- hexagonal CaPt$_{3}$B (P$\bar{6}$m2, hexagonal), neutral Pt-on-B antisite, 30-atom cell, chemical potentials of the pure elements: r²SCAN+SOC (remark: doubtful: it includes the strain energy of another functional's geometry) formation energy E$_{f}$ 2.21 eV
- orthorhombic Cd$_{6}$Se$_{5}$Te (Pmm2, orthorhombic), neutral F in an interstitial position, 24 atoms/cell: r²SCAN+SOC calculated widest band gap in the vicinity of the Fermi level 0.889 eV, calculated E$_{gap}$ (HOMO-LUMO) 0.000 eV
- orthorhombic CuGeO$_{3}$ (Pmma, orthorhombic), Ag-for-Ge substitution, on 1 of 8 sublattice sites: r²SCAN+rVV10 (remark: not the ground state) total magnetic moment per cell 5.003 μ_B, largest atomic spin magnetic moment 0.698 μ_B
- NbIr2Co (P4/mmm): HSE06 electronic density of states near the Fermi level (within about 0.4 eV) 0.293 states/eV per atom
- orthorhombic RuCrP$_{2}$(110) surface (Pmc2$_{1}$, orthorhombic), 8.1 Å thick layer: PBEsol (remark: doubtful) magnetization M 0.18 μB per atom
- cubic Cs$_{2}$KMoF$_{6}$ (Fm$\bar{3}$m, cubic), neutral native Cs interstitial, 30-atom cell, chemical potentials of the pure elements: r²SCAN formation energy E$_{f}$ 4.84 eV
- tetragonal NbPd$_{2}$(110) surface (I4/mmm, tetragonal), 7.1 Å thick layer: SCAN+rVV10 vacuum work function 4.75 eV
- Mg3La2Pd2 (C2/m), (100) surface, 4.8 Å film: rev-vdW-DF2 (remark: doubtful: it includes the strain energy of another functional's geometry) surface formation energy 1.10 J m⁻²